Calculated properties

| formula | case | theory | remark | result |
|---|---|---|---|---|
| V/N co-substituted rutile TiO₂ (1 Ti-site V and 1 O-site N per 16 f.u.) | lowest in energy of the arrangements tried, relaxed to σij = 0, Cm space group | r2SCAN+rVV10 | not checked against measurements | mean bond distance around Ti 1.952 Å; minimum Ti bond distance d_min 1.829 Å; effective coordination number (ECoN) of Ti 5.9; maximum Ti displacement from the ideal position 0.13 Å; mean bond distance around V 1.821 Å; minimum V bond distance d_min 1.642 Å |
| (B, Ta) co-doped rutile TiO₂ with 1 B and 1 Ta on Ti sites in 16 formula units | space group P1, fully optimized lattice, most stable atomic arrangement found | r2SCAN+rVV10 | not checked against measurements; the rutile cell can't hold a distortion that may lower it | mean bond distance around Ti 1.947 Å; minimum Ti bond distance d_min 1.768 Å; effective coordination number (ECoN) of Ti 5.8; maximum Ti displacement from the ideal position 0.18 Å; mean bond distance around Ta 1.973 Å; minimum Ta bond distance d_min 1.848 Å |